DFT results

Task: estimate the r²SCAN with HSE06 band edges + a hydrogenic model with r²SCAN's band mass result for interstitial Li (Liᵢ) in Al₃InP₄ in P-43m, no. 215 (an ordered alloy, in the growth that favours it most, with chemical potentials relative to the elements of -0.98 eV for Li) (remark: a lower state may be missing; not checked against measurements).
Answer: formation energy at the VBM for charge state 0 1.54 eV